Computed values

r²SCAN predicts that Cu₂C₅NH₄SBr (space group No. 7) (remark: signs depend on the cell's orientation) has an e11 coefficient of 0.10 C m⁻², an e12 coefficient of -0.13 C m⁻², an e13 coefficient of 0.00 C m⁻², an e15 coefficient of 0.00 C m⁻², an e24 coefficient of 0.00 C m⁻² and an e26 coefficient of 0.01 C m⁻².
r²SCAN+U predicts that ZnNiFeF₆ (space group No. 102) has a root-mean-square displacement of Zn along one axis at 0 K of 0.042 Å, a root-mean-square displacement of Ni along one axis at 0 K of 0.040 Å, a root-mean-square displacement of Fe along one axis at 0 K of 0.042 Å and a root-mean-square displacement of F along one axis at 0 K of 0.062 Å.
r²SCAN+U predicts that Ni₂PdTiO₆ (space group No. 146) (at 300 K) has a frequency below which phonons contribute 50% of κL of 79 cm-1 and a frequency below which phonons contribute 90% of κL of 175 cm-1.
r²SCAN predicts that ReGaSi (space group P4/nmm) has an electronic part of the relative permittivity (εel) of 19.5, an ε_ion of 24.5, an index of refraction of 4.42, a birefringence of 0.307, a sub-bandgap reflectance of 0.398 and an electronic polarisability of 8.39 Å³ per formula unit.
HSE06 + spin-orbit coupling gives electrons in the conduction band of LiMoS₂ (space group No. 2) a S (900 K, doping 1e+18 cm⁻³) of -753 μV K⁻¹, a S (900 K, doping 1e+19 cm⁻³) of -556 μV K⁻¹, a S (900 K, doping 1e+20 cm⁻³) of -359 μV K⁻¹ and a S (900 K, doping 1e+21 cm⁻³) of -166 μV K⁻¹.
r²SCAN+U and HSE06 predicts that Y₂Cr₂O₇ (space group No. 88) has a position of the strongest infrared absorption band of 403 cm-1, an integrated intensity of the strongest infrared absorption band of 7056 km/mol, a sum of IR intensities of 16940 km/mol and a frequency of the highest polar LO mode of 748 cm-1.
r²SCAN gives α-ThC₂ (space group No. 15) a vibrational Helmholtz free energy at 50 K of 76 meV per atom, a vibrational Helmholtz free energy at 100 K of 74 meV per atom, a vibrational Helmholtz free energy at 200 K of 61 meV per atom, a vibrational Helmholtz free energy at 298 K of 42 meV per atom, a vibrational Helmholtz free energy at 600 K of -53 meV per atom and a vibrational Helmholtz free energy at 1000 K of -233 meV per atom.
r²SCAN predicts that MgZr₂O₅ (space group No. 63) has a shortest Zr–O distance of 1.98 Å and a shortest Mg–O distance of 2.01 Å.